Computed values

RbAsF6 (R-3), (11-20) surface, 7.6 Å film
functional: DFT (LDA)
remark: doubtful: it includes the strain energy of another functional's geometry
surface energy: 0.3 J/m2

tetragonal TaW3Si8 (P4/mmm, #123), neutral O interstitial, pure-element reservoirs, 24-atom supercell
functional: DFT-r2SCAN
defect formation energy: 0.8 eV

δ-Al3Ni2 (P-3m1, #164), Zn incorporated on the Al sublattice (11-fold site), 1 in every 18 substituted
functional: DFT-PBE
substitution energy: 0.8 eV

rhombohedral Ag3Al4 (R3m, #160)
functional: MACE-MPA-0 (machine-learned potential)
remark: without LO-TO splitting
top optical phonon: 258 cm-1

orthorhombic Mg3CuAg4 (C222, #21)
functional: DFT-PBEsol
mean distance from Ag to its 12 nearest neighbours: 2.870 Å

monoclinic CdGeI4 (Pm, #6), ultrathin sheet, 2-layer slab
functional: MACE-MPA-0+D3(BJ) (machine-learned potential)
cleavage energy: 0.2 J/m2

Heusler NbNi2Al, Mo incorporated on the Nb sublattice, 1 in every 8 substituted
functional: DFT-PBEsol
lattice constant a: 5.914 Å
mean distance from the doped site to its 8 nearest neighbours: 2.549 Å
change in volume per atom: -0.527 %

tetragonal tin antimonide(100) (P4/mmm, #123), 18.6 Å thick layer
functional: DFT (LDA)
remark: doubtful: it includes the strain energy of another functional's geometry
surface energy: 0.6 J/m2